Computed values

NaS$_3$Tl (#8), neutral vacancy on the sodium sublattice, pure-element reservoirs, 30-atom supercell by DFT (r2SCAN) => formation energy 2.63 eV
In3Ga4Sb7 (P1), neutral Sb vacancy (site 3 of 7), 28-atom cell, from the pure elements by DFT (LDA) (remark: doubtful: it includes the strain energy of another functional's geometry) => formation energy 2.58 eV
N$_4$VW$_3$ (#25), neutral vacancy on the nitrogen sublattice (next to 2 V and 4 W), pure-element reservoirs, 32-atom supercell by r2SCAN+SOC => formation energy 0.93 eV
AlGaSSe (#164), neutral vacancy on the gallium sublattice, pure-element reservoirs, 32-atom supercell by rVV10 (remark: doubtful) => formation energy 1.35 eV
AgCNO (#63), neutral native silver interstitial, pure-element reservoirs, 32-atom supercell by rev-vdW-DF2 (remark: doubtful: it includes the strain energy of another functional's geometry) => formation energy 1.97 eV
Ca4Pd2Au (R-3m), neutral Pd vacancy, 28-atom cell, from the pure elements by DFT-PBEsol => formation energy 1.46 eV
In$_8$SSe$_4$Te$_3$ (#156), neutral vacancy on the indium sublattice (site 3 of 8), pure-element reservoirs, 48-atom supercell by r2SCAN+D3(BJ)-ATM => formation energy 3.27 eV
Ba2AuP (R-3m), neutral P vacancy, 28-atom cell, from the pure elements by PET-OMat-S (machine-learned potential) => formation energy 2.06 eV
GeSi4 (I41/a), neutral Ge vacancy, 40-atom cell, Si-rich by DFT (LDA) (remark: doubtful: it includes the strain energy of another functional's geometry) => formation energy 4.00 eV
Al$_5$Co$_6$Ga (#65), neutral vacancy on the cobalt sublattice (next to 6 Al and 2 Ga), pure-element reservoirs, 36-atom supercell by DFT-PBEsol => formation energy 1.08 eV
GaLa$_3$MnSe$_7$ (#173), neutral vacancy on the selenium sublattice (site 2 of 3), pure-element reservoirs, 24-atom supercell by SevenNet-0 (machine-learned potential) (remark: not the ground state) => formation energy 2.27 eV
Ge$_2$N$_8$SiSn$_3$ (#160), neutral vacancy on the nitrogen sublattice (site 4 of 4), pure-element reservoirs, 56-atom supercell by DFT (r2SCAN) => formation energy 1.87 eV
CCrN$_4$Ti$_4$ (#12), neutral vacancy on the titanium sublattice (next to 1 C and 5 N), pure-element reservoirs, 30-atom supercell by MACE-MPA-0 (machine-learned potential) (remark: not the ground state) => formation energy 4.28 eV
BaSrGe2 (Pmc21), neutral Ba vacancy, 32-atom cell, from the pure elements by hybrid DFT (HSE06) (remark: doubtful: it includes the strain energy of another functional's geometry) => formation energy 2.14 eV
Ni$_3$Pt$_3$Ti$_2$ (#47), neutral titanium-on-platinum antisite defect (next to 6 Ni, 2 Pt and 4 Ti), pure-element reservoirs, 32-atom supercell by DFT (r2SCAN) => formation energy 1.37 eV
BaCuLaO$_4$ (#107), neutral vacancy on the copper sublattice, pure-element reservoirs, 35-atom supercell by SevenNet-0 (machine-learned potential) => formation energy 2.25 eV